{"compound": "FePd2Ni7", "space_group": "P2/m, no. 10", "system": "Co replacing Pd, site fraction 1/6", "method": "HSE", "density of states within about 0.4 eV of the Fermi energy [states/eV per atom]": 0.310, "spin polarisation near the Fermi level [%]": -31.16, "largest local magnetic moment (spin contribution) [μ_B]": 3.414}
{"compound": "Sr2Ca2In2N", "space_group": "I41/amd, no. 141", "system": "(1 1 0) facet, 9.1 Å thin film", "method": "HSE", "remark": "doubtful: it includes the strain energy of another functional's geometry", "surface energy per unit area [J/m2]": 0.76}